* polar orthorhombic (Pca21) Hf0.75Zr0.25O2 with Sc on 12.5% of the cation sites and compensating vacancies on 3.12% of the O sites, stress-free, one quasi-random Hf21Zr7Sc4O62 cell, single domain, axis 1 the long one and 3 along the polarization as counted from fluorite: DFT-PBEsol (remark: not checked against measurements; functionals disagree widely) piezoelectric constant e33 -0.61 C/m²
* α-cristobalite SiO2(101) with 4.9 single silanols per nm², gain peak (mostly the symmetric C-H stretch of CH3 bonded to Al) in the infrared difference spectrum (after less before, reacting groups only, field normal to the surface, 20 cm-1 line width) of the step O-SiMe3* + [AlMe2(OiPr)]2 → O-Al2Me3(OiPr)2* + SiMe4 (earlier: SiMe3(NMe2) binds at O-H and loses NMe2 as HNMe2), 1.6 nm² cell: r²SCAN+rVV10 (remark: not checked against measurements; the product may have lower forms) infrared intensity gained (per cell, as that of one line of the same height) 12 km/mol
* Sc-substituted polar orthorhombic ZrO2 with Sc on 12.5% of cation sites and 3.12% of the O sites vacant to compensate it, (111) film, 0% biaxial strain, Zr28Sc4O62 SQS cell, single domain, axis 1 = long axis, axis 3 ∥ P (fluorite reference): r²SCAN+rVV10 (remark: not checked against measurements; the polar phase is strongly distorted; functionals disagree widely) piezoelectric constant d33,f of a clamped film (along its normal) 2.07 pm/V
* α-AlF3 (R-3c), interstitial Ar: G0W0@r²SCAN + r²SCAN relaxation energies (remark: a lower state may be missing; the carriers may be the host's own; a charge may not be stable; the host's gap may be too narrow; not converged with the cell's size; not checked against measurements) transition level above valence band (+1/0) 1.95 eV
* a single Zn adatom on W(211): r²SCAN+rVV10 (remark: this method missed its lab check on barriers; the program warned about an electronic state; the slab's magnetism may be an artefact) hopping diffusion barrier in the easiest direction 0.346 eV, hopping diffusion barrier in the second easiest direction 1.000 eV
* α-Al2O3 (R-3c), Zn on Al's site next to Zr on Al's site, charge -1, spin 1/2, about C1 symmetry, nucleus: Zr with 6 O at 1.96 to 2.23 Å, part of the defect and with the most spin: r²SCAN on HSE06 geometries (remark: hardly checked against measurements for such a metal; the orbital term is left out, and may be large; the isotropic part lacks core polarization; in a test radical the isotropic part was over 25% off the all-electron value) axial ⁹¹Zr hyperfine coupling b (A∥ = a + 2b) 24.8 MHz
* gaseous benzotriazole: G0W0@ωB97X-D3(BJ)//ωB97X-D3(BJ) (remark: not checked against measurements) binding energy of occupied level 20 (counted from the highest, with levels of like energy grouped) 33.3 eV
* magnesium- and silicon-codoped wurtzite Al0.75Sc0.25N, with 4.17% and 4.17% of cation sites occupied, respectively, unstressed, one Al32Sc12Si2Mg2N48 SQS, uniform polarity inversion across the flat-layer hexagonal state: DFT (r2SCAN) (remark: not checked against measurements) switching barrier 132.1 meV per formula unit, energy of the reversed state relative to the start, with the dopants left in place 9.0 meV per formula unit, spontaneous polarization (half the charge switched along c) 116.7 μC/cm²
* amorphous In-Ga-Zn oxide (In:Ga:Zn = 2:1:3), In atom (bonded to 6 O; 3.98 Å from the defect) at an O vacancy holding one H (charge +1; as H on metal; the missing O was bonded to 1 In, 1 Ga and 2 Zn; nearest metals Zn at 1.8 Å, Zn at 1.9 Å, In at 2.2 Å, Ga at 2.3 Å and Zn at 3.4 Å): HSE06 on r²SCAN geometries (remark: such values missed their lab check, which had only other elements; a learned potential made the glass) quadrupole coupling C_Q of ¹¹⁵In 227 MHz
* near-interfacial O vacancy in the am-Al2O3/ZnO(11-20) heterostructure, 2.3 Å into the ZnO from interface 1, total charge +2, reaction: H in the O vacancy + H on a nearby anion → the vacancy + H2: DFT (r2SCAN) (remark: one path at one site in one model; the H2 is bound to the site; the end is hardly a minimum; only H's modes are counted, with one too many at the saddle; not checked against measurements) zero-point correction to the forward barrier (with hydrogen) -0.096 eV, zero-point correction to the forward barrier (with deuterium) -0.068 eV, zero-point correction to the reverse barrier (with hydrogen) -0.004 eV, zero-point correction to the reverse barrier (with deuterium) -0.003 eV, zero-point correction to the reaction energy (with hydrogen) -0.092 eV, zero-point correction to the reaction energy (with deuterium) -0.065 eV
* Ru (P63/mmc, No. 194), substitutional-interstitial Ti-H pair (Ti on the Ru site), 96-site cell, d_pair = 4.28 Å, 1 host neighbor in common, CN(H–Ru) = 6: RPBE on rescaled r²SCAN geometries (remark: not checked against measurements) binding energy (positive if they attract) -0.007 eV
* WO3 with an amorphous structure, reaction W-O + HCl → W-Cl + H-O of one molecule with one W-O bond, site selected as typical, W–O distance 1.81 Å, first shell of 4 O for the attacked W and 2 W for the leaving O, W–O–W = 124°: PBE0-D3(BJ) on r²SCAN+rVV10 geometries (remark: the same calculation in r2SCAN+rVV10 missed its lab check on reaction energies; a learned potential made the glass; its cells are open ones, with large voids; the search is unsure in glasses with a metal; the attacked bond doesn't fully break) reaction energy (from the free gas and the empty glass, negative if favourable) -0.07 eV
* amorphous In-Ga-Zn oxide (In:Ga:Zn = 1:4:1), O atom (bonded to 3 Ga at 1.85 to 1.96 Å), defect-free, quenched sample 4: HSE06 on r²SCAN geometries (remark: such values missed their lab check; a learned potential made the glass) quadrupole coupling C_Q of ¹⁷O 5.52 MHz
* decomposition of surface-bound CH3CH(CH3)OH to surface-bound CH3CH(CH3)O and H on Rh(111) with 6.0 coadsorbed Cl atoms per nm², slab cell with a surface area of 1.01 nm²: harmonic transition-state theory on RPBE//rev-vdW-DF2 (remark: any barrier to entering the layer is left out; may be too fast, as any rise to the separated fragments isn't counted) log10 of the reaction probability per collision from the gas (300 °C, if the layer doesn't block it) -16.0
* ZnF2(110), ligand transfer F* + HCOOH → HCOO* + HF, which hands HCOO to a top Zn atom (originally bonded to 5 F), 1.65 nm² cell: HSE06-D3(BJ)//r²SCAN+rVV10 (remark: not checked against measurements) adsorption energy before reaction (negative if bound) -1.32 eV, reaction energy (from the separated reactants to the adsorbed products, before desorption) -0.74 eV, reaction energy (from the separated reactants to the separated products, in the surface's lowest form found) -0.54 eV
* amorphous GaZnO_x (Ga/Zn = 1/1), O atom (bonded to 2 Ga and 1 Zn; 2.80 Å from the defect) at an O vacancy holding two H (charge 0; as two H on metals; the missing O was bonded to 2 Ga and 1 Zn; nearest metals Ga at 1.7 Å, Ga at 2.0 Å, Zn at 2.4 Å, Zn at 3.0 Å and Zn at 3.3 Å): DFT (r2SCAN) (remark: not checked against measurements; a learned potential made the glass; with the core hole its sign may differ) initial-state O 1s binding-energy shift (relative to its element's mean in the defect-free film) 0.06 eV, initial-state O 1s binding-energy shift (relative to the same atom without the defect) 0.04 eV